Simulation summary

Compound, Symmetry, System, Method, Remark, Result
C5FeO5, C2/c, at 4 GPa, HSE06+D3, -, calculated lowest direct band-gap energy E_dir 4.764 eV
ZnAuSb, No. 186, ε_biax = +1.5% in the (0001) plane, DFT-PBEsol, -, average volume per atom 21.7 Å3/atom
La₃LuBiSb₃, No. 38, "(001)-plane biaxial strain: +1.5%, cell clamped out of plane", BEEF-vdW, -, DOS within ~0.2 eV of EF 0.115 states/eV per atom
MnAuPd, No. 107, -, RPA@PBEsol, not the ground state; doubtful: it includes the strain energy of another functional's geometry, ΔHf -0.30 eV atom⁻¹
AlSe₂, No. 2, keeping the AlS₂ lattice, r²SCAN+D3(BJ), -, avg. NN distance rNN 2.320 angstrom; average Se-site bond length (first coordination sphere) 2.382 angstrom
C8H12S4, P-1, at 0.5 GPa, DFT (LDA), -, calculated lowest direct band-gap energy E_dir 1.378 eV
NiAs-type titanium monotelluride, -, -, DFT (LDA), -, DOS within ~0.2 eV of EF 0.610 states/eV per atom; Fermi velocity averaged over the Fermi surface 2.130 10⁵ m/s
In4AlP3As2, Imm2, -, PET-OMAD-S (machine-learned potential), -, average volume per atom 25.3 Å3/atom
Zr₄C₂AsSe, No. 187, -, GAM, -, average volume per atom 16.5 Å3/atom
CuCNO, No. 186, -, SevenNet-0 (machine-learned potential), -, lowest Γ-point phonon frequency excluding acoustic modes (imaginary reported as negative) -120.2 cm-1
V₂Ru, No. 139, -, DFT-PBEsol, -, compression modulus 256 GPa
Sr4TiCoO8, Cmmm, -, DFT-HSE06, -, highest spin moment of any atom 1.034 μ_B